First-principles data

compound & system & functional & remark & quadrupole coupling C_Q of ¹¹⁵In [MHz] & field-gradient asymmetry η \\
\hline
InGaZnO$_4$ in the amorphous state & In atom (bonded to 6 O; 3.65 Å from the defect) at an O vacancy (charge 0; the missing O was bonded to 2 In and 1 Ga; nearest metals Ga at 1.7 Å, In at 1.9 Å, In at 2.7 Å, In at 3.5 Å and In at 3.6 Å) & r²SCAN & such values missed their lab check, which had only other elements; a learned potential made the glass & 140 & 0.18 \\
In$_2$O$_3$ in the amorphous state & In atom (bonded to 6 O; 3.95 Å from the defect) at an O vacancy holding one H (charge +1; as H on metal; the missing O was bonded to 3 In; nearest metals In at 2.1 Å, In at 2.3 Å, In at 3.1 Å, In at 3.7 Å and In at 3.9 Å) & r²SCAN & such values missed their lab check, which had only other elements; a learned potential made the glass; includes a lasting rearrangement of the glass & -325 & 0.40 \\
non-crystalline In–Ga–Zn oxide with [In]:[Ga]:[Zn] = 2:1:1 & In atom (bonded to 6 O; 3.83 Å from the defect) at an O vacancy (charge +2; the missing O was bonded to 1 In, 1 Ga and 2 Zn; nearest metals Zn at 1.9 Å, Ga at 2.0 Å, In at 2.0 Å, Zn at 2.7 Å and Zn at 3.7 Å) & r²SCAN & such values missed their lab check, which had only other elements; a learned potential made the glass; includes a lasting rearrangement of the glass & 169 & 0.23 \\
non-crystalline In–Ga–Zn oxide with [In]:[Ga]:[Zn] = 2:3:1 & In atom (bonded to 5 O; 3.99 Å from the defect) at an O vacancy holding one H (charge +1; as H on metal; the missing O was bonded to 1 In and 2 Ga; nearest metals Ga at 1.7 Å, In at 2.0 Å, Ga at 2.8 Å, Ga at 2.9 Å and Ga at 3.3 Å) & r²SCAN & such values missed their lab check, which had only other elements; a learned potential made the glass & 153 & 0.57 \\